Simulation summary

At the rev-vdW-DF2 level, the reaction Rh(acac)(cod)* → Rh(cod)* + acac* on Rh(211) precovered with 7.9 NH per nm² (1.78 nm² cell, acac: acetylacetonate, cod: 1,5-cyclooctadiene) shows a d$_{TS}$(Rh-O), breaking bond of 2.62 Å, an absolute value of the transition-state imaginary frequency, frozen slab of 57 cm⁻¹, a net QTAIM charge on the adsorbate in the transition state of -0.28 e and a zero-point energy contribution to the forward activation barrier of -0.05 eV.